{"compound": "4H-SiC(0001), with one H on each top Si atom", "system": "recoil ejection of SiH from the surface, kick 50° from the outward normal at a random open azimuth to the group SiH as a whole, which has 3 Si-C bonds to the surface and whose Si lies 1.49 Å below the highest atom, 0.98 nm² cell at 0 K", "method": "DFT (r2SCAN)", "remark": "Bader's method divides the host's own bonds unreliably", "q(Si) of the kicked atom (Bader partitioning, before recoil) [e]": 2.69, "pre-recoil average Bader net charge of the carbon atoms bonded to it [e]": -2.73}
{"compound": "F-modified Cl-Si(111) (originally one Cl on each top Si, 2.6 F/nm² in place of Cl)", "system": "recoil ejection of SiF from the surface, T = 0 K, supercell area 1.15 nm², outward normal recoil of the whole SiF species, with its Si atom 2.06 Å deeper than the topmost atom and 3 Si–Si bonds to the surface", "method": "DFT (r2SCAN)", "remark": "Bader's method divides the host's own bonds unreliably", "q(Si) of the kicked atom (Bader partitioning, before recoil) [e]": 0.80, "pre-recoil average Bader net charge of the silicon atoms bonded to it [e]": 0.09}